Task: estimate the r2SCAN result for a regular Si-Si bond with added N near the SiO2/Si(001) interface (model 2) (depth in Si = 1.9 Å, relative to interface 1) (remark: one site in one model; the defect moves or rebonds away from this site; not checked against measurements).
Answer: binding energy (positive if bound) relative to a free N atom (charge +1 before and after) 7.90 eV, binding energy (positive if bound) relative to a free N atom (Fermi level at the VBM of Si) 6.34 eV and binding energy (positive if bound) relative to a free N atom (Fermi level at mid-gap of Si) 5.96 eV

Q: What does ωB97M-V/C-PCM//B3LYP-D4 give for the aqueous cleavage of the Si-H bond of Si(SiH3)F2-H (a cluster model of silicon) by F⁻ with NH4⁺ (3 further explicit waters, etchant at 1 mol/L, its parts already together, associative path) (remark: this method missed its lab check; the change with temperature is unreliable)?
A: The log10 of the Eyring rate per bond in s⁻¹ (80 °C, 1 mol/L of preassociated etchant) is -1.3.

Task: estimate the r2SCAN on HSE06 geometries result for a zinc–tungsten defect pair (ZnGa–WIn) in monoclinic indium gallium zinc oxide (InGaZnO4) in P2/m, #10 (Ga and Zn ordered in rows, charge +1, spin 1/2, on the In site with 6 O at a mean 2.19 Å, about C1 symmetry, nucleus: Zn with 4 O at 1.96 to 2.04 Å, 3.61 Å from the atom with the most spin) (remark: the isotropic part lacks core polarization).
Answer: isotropic ⁶⁷Zn hyperfine coupling a 5.93 MHz and axial ⁶⁷Zn hyperfine coupling b (A∥ = a + 2b) 0.30 MHz

Q: What does rev-vdW-DF2 give for *BF3 → *BF2 + *F over Pt(111) (remark: not checked against measurements)?
A: The reaction energy (each species adsorbed separately) is 1.27 eV.

Task: estimate the DD-r2SCAN result for a vacancy–arsenic defect pair (VN–AsN) in hexagonal GaN (total spin moment of 0 μB in the +1 charge state and 1 μB in the 0 charge state, with a metastable structure in the +1 charge state) (remark: from an extrapolated curve; such barriers missed their lab check, and real ones can be far lower).
Answer: classical capture barrier from the configuration-coordinate curves (electron capture at charge +1) 0.00 eV

Q: What does HSE06 give for a chlorine–aluminum defect pair (ClC–AlSi) in 4H-CSi (4H polytype, charge +1, spin 1/2, on the hexagonal site of C and the hexagonal site of Si, about Cs symmetry, nucleus: Cl with 3 Si at 2.24 to 2.48 Å and 1 Al at 2.30 Å, part of the defect, 2.48 Å from the atom with the most spin) (remark: the isotropic part lacks core polarization; in a test radical the isotropic part was over 25% off the all-electron value)?
A: The principal ³⁵Cl hyperfine value (smallest in size) is 66.0 MHz, the principal ³⁵Cl hyperfine value (middle in size) is 66.7 MHz and the principal ³⁵Cl hyperfine value (largest in size) is 72.1 MHz.

Q: What does PBEsol give for Si on the Hf sublattice at the (101) twin boundary of monoclinic HfO2 (defect charge 0, 1 atom per 0.82 nm² of GB plane) (remark: not checked against measurements)?
A: The segregation energy from a substitutional site in bulk HfO2 (negative if bound) (most stable site) is -0.91 eV.

Task: estimate the r2SCAN on HSE06 geometries result for O on N's site next to Si on Al's site in wurtzite AlN in P63mc (charge -1, spin 1/2, about Cs symmetry, nucleus: N with 4 Al at 1.88 to 1.90 Å, 3.62 Å from the atom with the most spin, mean of 2 alike).
Answer: quadrupole coupling eQVzz/h of ¹⁴N -0.21 MHz and net spin on the atom (in its Voronoi cell) 0.035 electrons

Task: estimate the transition-state theory with Eckart tunneling on ωB97M-V//ωB97X-D3(BJ) result for the gas-phase ligand exchange WOCl4 + Ga(CH3)3 → WO(CH3)Cl3 + Ga(CH3)2Cl (remark: not checked against measurements; one step's saddle wasn't found in DFT; overstated, as the saddle lies below the reactants).
Answer: log10 of the reaction probability per collision (100 °C, high-pressure limit) -5.9, log10 of the reaction probability per collision (200 °C, high-pressure limit) -5.9, log10 of the reaction probability per collision (300 °C, high-pressure limit) -5.9 and log10 of the reaction probability per collision (400 °C, high-pressure limit) -5.8

Q: What does r2SCAN on HSE06 geometries give for Mn on Zr's site in monoclinic ZrO2 in P21/c (charge 0, spin 3/2, about C1 symmetry, nucleus: Zr with 7 O at 2.04 to 2.26 Å, 3.12 Å from the atom with the most spin) (remark: hardly checked against measurements for such a metal; the isotropic part is numerically unsure by about 3 MHz; the isotropic part lacks core polarization; in a test radical the isotropic part was over 25% off the all-electron value)?
A: The isotropic ⁹¹Zr hyperfine coupling a is -5.41 MHz.

Q: What does HSE06 on r2SCAN geometries give for an O atom (bonded to 3 In and 1 Ga; 2.99 Å from the defect) at an O vacancy holding one H (charge +1; as H on metal; the missing O was bonded to 2 In and 2 Ga; nearest metals Ga at 2.0 Å, In at 2.0 Å, In at 2.2 Å, Ga at 2.5 Å and Ga at 3.7 Å) in a-In-Ga-O (cation ratio In:Ga = 2:1) (remark: such values missed their lab check; a learned potential made the glass)?
A: The quadrupole coupling C_Q of ¹⁷O is 1.99 MHz.

Q: What does HSE06 give for interstitial H near the interface of Al2O3 on Al0.25Ga0.75N(0001) (5.0 Å into the Al0.25Ga0.75N from interface 2, the N face, (000-1), of Al0.25Ga0.75N against Al2O3, bonded to 1 N at charge +1, bonded to 2 Al + 1 Ga at charge -1) (remark: one site in one model)?
A: The net spin moment (charge state +1) is 0.00 μB, the length of the H atom's shortest bond, to N (charge state +1) is 1.006 Å and the intrinsic atomic orbital (IAO) charge of the H atom (charge state +1) is 0.25 e.